Simulation summary

| crystal | space group | case | method | remark | IP [eV] |
|---|---|---|---|---|---|
| HfTiS4 (hafnium titanium sulfide) | C2/m | two-dimensional (2D) nanosheet, 4-layer | SCAN+rVV10 | - | 6.38 |
| KCuCl2 (potassium copper chloride) | - | (11-20)-oriented film, around 10 Å in thickness, indices relative to the ordered structure's axes, outermost K exchanged for Cs | vdW-DF2 | - | 5.31 |
| RhTaO4 | P2/c | (001) surface, 5.1 Å film | HSE06 hybrid DFT | - | 6.74 |
| BiSbSc2Te6 | Pm | two-dimensional (2D) nanosheet, 1L | DFT-LDA | doubtful | 4.90 |